DFT results

Compound, Space group, System, Theory, Formation energy [eV]
Ni12Hf2P7, P-6, "neutral vacant Ni site, site 3k at 0.54 0.11 0.5, Ni-rich", DFT-r2SCAN, 0.48